{"compound": "MnNbP₂O₆", "space_group": "P1, triclinic", "method": "r2SCAN+U+rVV10", "E_form [eV per atom]": -2.17}